Calculated properties

With r2SCAN+U, we obtain for Mn2VF6 (P42/mnm, #136) (remark: without LO-TO splitting) a maximum zone-center phonon frequency (no LO-TO splitting) of 484 cm-1.